Task: estimate the r2SCAN meta-GGA result for Mg₆S₈Zr [No. 225].
Answer: ΔEf -1.69 eV atom⁻¹

Task: estimate the r2SCAN+rVV10 result for the (011) surface of WNi3 [Pmmn] (no spin).
Answer: surface energy γ 3.22 J m⁻²

Task: estimate the an estimate of Ce³⁺'s light (r2SCAN+U ΔSCF and a learned potential's force constants) result for O₁₆Sr₂Zr₇ [No. 148].
Answer: estimated Stokes shift for trivalent cerium 0.26 eV and estimated bandwidth of each component of the Ce³⁺ emission doublet at room temperature 212 meV

Task: estimate the r2SCAN+rVV10 result for X2-scandium oxyorthosilicate [No. 15].
Answer: shear modulus G 66 GPa and Young modulus 168 GPa

Task: estimate the r2SCAN meta-GGA result for HoTl [Pm-3m].
Answer: crystal density 11.63 g/cc, ΔE vs. competing phases 18 meV atom⁻¹ and electronic density of states at the Fermi level N(EF) 0.71 per eV per atom

Task: estimate the r2SCAN+rVV10 result for Cs₂P₄SnZn₃ [No. 8].
Answer: mean atomic volume 24.9 A^3/atom

Q: What does r2SCAN meta-GGA give for CaGa₃LaO₇ [No. 35]?
A: The crystal density is 4.99 g/cc, the ΔE vs. competing phases is 2 meV atom⁻¹ and the cohesive energy per atom is 5.54 eV atom⁻¹.

Q: What does r2SCAN meta-GGA give for O₃₂TcV₈Y₇ [No. 82]?
A: The ΔEf is -3.08 eV atom⁻¹.